Relaxed structures from a DFT study of C on N's site next to Sc on Al's site in AlN (P63mc)

They can include metastable forms, forms that only their symmetry keeps from distorting, and reference structures, such as a clean host or a free molecule. Many lattices were held, and may come from another functional. Learned potentials proposed many of the starting structures, and made any amorphous part.

A supercell with the defect (79 Al, 1 C, 79 N and 1 Sc atoms, net moment 1 μB), relaxed in HSE06:
160
Lattice="-12.4285 0 0 6.2142 -5.3817 9.9579 -1.5536 13.4542 0" pbc="T T T"
Al -9.275 1.784 0.001
Al -6.214 1.795 0.004
Al -3.154 1.786 0
Al -10.857 4.537 0
Al -7.766 4.485 0
Al -4.663 4.489 0
Al -1.572 4.538 0
Al -9.306 7.187 0.002
Al -6.217 7.171 0.001
Al -3.119 7.192 -0.001
Al -10.862 9.851 0.004
Al -7.763 9.864 0.001
Al -4.676 9.852 0.002
Al -1.555 9.867 0.002
Al -3.142 12.516 -0.001
Al -9.313 12.55 0
Al -6.222 12.553 0
N -10.849 -0.939 1.898
N -7.76 -0.904 1.905
N -4.668 -0.901 1.906
N -1.58 -0.938 1.899
N -9.279 1.79 1.899
N -6.214 1.797 1.902
N -3.149 1.792 1.898
N -10.854 4.528 1.899
N -7.767 4.484 1.9
N -4.662 4.487 1.9
N -1.575 4.53 1.899
N -9.307 7.186 1.904
N -6.217 7.171 1.903
N -3.118 7.189 1.899
N -0.001 7.184 1.9
N -10.863 9.85 1.906
N -7.764 9.864 1.905
N -4.675 9.851 1.904
N -1.555 9.866 1.902
C 0 1.794 2.107
Al -10.783 0.841 2.511
Al -1.646 0.842 2.511
Al -7.746 0.892 2.495
Al -4.681 0.894 2.495
Al -9.322 3.588 2.487
Al -6.214 3.59 2.489
Al -3.106 3.59 2.486
Al -0.001 3.698 2.508
Al -10.864 6.308 2.491
Al -7.766 6.274 2.49
Al -4.661 6.28 2.489
Al -1.565 6.309 2.492
Al -9.309 8.97 2.501
Al -6.221 8.96 2.5
Al -3.112 8.976 2.489
Al 0 8.974 2.489
Al -10.857 11.637 2.493
Al -4.679 11.637 2.492
Al -7.766 11.652 2.499
Al -1.554 11.662 2.488
N -9.318 -1.798 4.391
N -6.214 -1.799 4.406
N -3.111 -1.799 4.391
N 0 -1.792 4.39
N -7.762 0.898 4.394
N -4.666 0.898 4.393
N -1.575 0.883 4.41
N 1.575 0.884 4.411
N -9.322 3.589 4.389
N -6.214 3.588 4.391
N -3.105 3.589 4.388
N -0.001 3.614 4.407
N -7.768 6.275 4.389
N -4.659 6.279 4.389
N -1.556 6.289 4.392
N 1.554 6.287 4.39
N -9.314 8.972 4.407
N -6.22 8.967 4.406
N -3.108 8.972 4.389
N -0.001 8.972 4.388
Al -0.001 1.794 4.945
Al -7.771 -0.895 4.98
Al -4.657 -0.894 4.98
Al -1.557 -0.909 4.989
Al 1.556 -0.908 4.989
Al -9.313 1.798 4.987
Al -6.214 1.796 4.984
Al -3.116 1.799 4.987
Al -7.768 4.483 4.979
Al -4.66 4.484 4.976
Al -1.562 4.495 4.985
Al 1.56 4.493 4.985
Al -9.318 7.171 4.979
Al -6.214 7.166 4.977
Al -3.11 7.179 4.98
Al -0.001 7.179 4.98
Al -7.767 9.866 5.009
Al -4.659 9.865 4.979
Al -1.554 9.867 4.976
Al 1.551 9.865 4.978
N -6.214 -3.588 6.938
N -3.097 -3.585 6.872
N 0 -3.587 6.874
N 3.096 -3.584 6.872
N -7.779 -0.887 6.874
N -4.65 -0.887 6.874
N -1.554 -0.902 6.886
N 1.553 -0.901 6.886
N -6.214 1.796 6.882
N -3.105 1.798 6.881
N -0.001 1.792 6.86
N 3.105 1.8 6.882
N -7.768 4.482 6.881
N -4.658 4.479 6.875
N -1.556 4.487 6.881
N 1.553 4.482 6.879
N -9.324 7.161 6.873
N -6.211 7.159 6.872
N -3.107 7.175 6.879
N -0.001 7.175 6.879
Al -6.214 -1.753 7.458
Al -3.108 -1.795 7.471
Al 0 -1.797 7.472
Al 3.107 -1.794 7.471
Al -7.771 0.907 7.47
Al -4.656 0.907 7.471
Al -1.551 0.898 7.46
Al 1.55 0.9 7.461
Al -6.213 3.59 7.47
Al -3.105 3.589 7.471
Al -0.002 3.582 7.459
Al 3.105 3.592 7.472
Al -7.768 6.276 7.469
Al -4.654 6.27 7.468
Al -1.553 6.279 7.471
Al 1.547 6.272 7.47
Al -6.181 8.948 7.457
Al 3.074 8.949 7.457
Al -3.1 8.968 7.468
Al -0.007 8.969 7.467
N -4.529 -4.564 9.335
N 4.529 -4.562 9.335
N -6.214 -1.634 9.335
N -1.526 -4.493 9.365
N 1.526 -4.491 9.364
N -3.11 -1.795 9.375
N 0 -1.794 9.372
N 3.11 -1.792 9.375
N -4.645 0.936 9.367
N -1.551 0.894 9.365
N 1.551 0.899 9.366
N 4.646 0.937 9.366
N -6.213 3.597 9.37
N -3.096 3.589 9.369
N -0.006 3.576 9.363
N 3.101 3.599 9.371
N -4.636 6.248 9.366
N -7.769 6.282 9.373
N -1.552 6.272 9.369
N 1.528 6.25 9.367
Sc -6.214 -3.586 9.95
Al -6.215 1.805 9.956
Al -6.18 7.133 9.957
